Computed values

Crystal; Space group; Functional; Remark; Threshold energy for direct absorption of 1 per micrometer [eV]; Calculated E_onset − Eg [eV]; Threshold energy for direct absorption of 10 per micrometer [eV]; Optical absorption coefficient for vertical transitions at a wavelength of 589 nm [per μm]; Maximum theoretical PV efficiency for a 0.5-micrometer-thick absorber (direct absorption only) [%]
FrH2; C2/m; r²SCAN+rVV10 shifted to the HSE06 gap; -; 3.29; 0.09; 3.62; 0.00; 2.2
K2Bi2Al2O7; P-3m1; r²SCAN shifted to the HSE06 gap; -; 4.76; 0.26; 4.94; 0.00; 0.0
LiAl(SO4)2; C2/m; r²SCAN shifted to the HSE06 gap; -; 9.26; 1.34; 9.72; 0.00; 0.0
C10H8Cl2CoN2; P-1; r²SCAN+rVV10 shifted to the HSE06 gap; -; 3.25; 0.00; 4.63; 0.00; 2.4
ZnNiGeO4; P4122; r²SCAN+U shifted to the HSE06 gap; -; 4.41; 0.71; 5.24; 0.00; 0.0
AcHS; P63/mmc; r²SCAN shifted to the HSE06 gap; -; 3.99; 0.59; 4.35; 0.00; 0.2
RbLiTeCl6; P312; r²SCAN+rVV10 shifted to the HSE06 gap; -; 3.88; 0.01; 3.92; 0.00; 0.1
Cs2InBr5; I4mm; r²SCAN+rVV10 shifted to the HSE06 gap; -; 3.81; 0.17; 4.45; 0.00; 0.2
CsRbSiSe2S; C2/m; r²SCAN+rVV10 shifted to the HSE06 gap; -; 3.90; 0.39; 4.32; 0.00; 0.2
Rb2BeSiO4; Fddd; r²SCAN shifted to the HSE06 gap; -; 6.89; 0.79; 8.12; 0.00; 0.0
TlSrSmBr6; P-31c; r²SCAN+rVV10 shifted to the HSE06 gap; 4f levels left out; 4.73; 0.28; 4.92; 0.00; 0.0
KTi2F7; P2/m; r²SCAN+U shifted to the HSE06 gap; -; 3.20; 0.13; 5.34; 0.00; 1.8
Cs2CuCl3; C2/c; r²SCAN+rVV10 shifted to the HSE06 gap; -; 4.49; 0.14; 5.84; 0.00; 0.0
Rb5I4Br; Immm; r²SCAN+rVV10 shifted to the HSE06 gap; -; 4.95; 0.04; 5.88; 0.00; 0.0
CuU2Si2O10(OH)2·6H2O; P-1; r²SCAN shifted to the HSE06 gap; -; 4.83; 0.69; 4.94; 0.00; 0.0
NiFeCrO4 spinel; P4122; r²SCAN+U shifted to the HSE06 gap; -; 3.31; 0.05; 3.49; 0.00; 2.2
C10H6F4I2N2S; P-1; r²SCAN+rVV10 shifted to the HSE06 gap; -; 3.17; 0.01; 3.34; 0.00; 2.9
VOF3; Cmc21; r²SCAN+rVV10 shifted to the HSE06 gap; -; 4.98; 0.02; 5.09; 0.00; 0.0
Na2ZrBr6; P-31m; r²SCAN+rVV10 shifted to the HSE06 gap; -; 3.90; 0.05; 4.12; 0.00; 0.1
FrTl3Cl4; Cmmm; r²SCAN+rVV10 shifted to the HSE06 gap; -; 3.79; 0.08; 4.42; 0.00; 0.3
C18H17N3OS; P-1; r²SCAN+rVV10 shifted to the HSE06 gap; -; 3.70; 0.08; 3.70; 0.00; 0.6
Tl3Mg2NiF9; P-3m1; r²SCAN+U shifted to the HSE06 gap; -; 4.96; 0.08; 5.70; 0.00; 0.0
Li3Ir2H9; P63/mmc; r²SCAN shifted to the HSE06 gap; -; 3.07; 0.14; 3.25; 0.00; 3.7
C32H32CuN2O10; P-1; r²SCAN+rVV10 shifted to the HSE06 gap; -; 3.82; 0.82; 4.04; 0.00; 0.5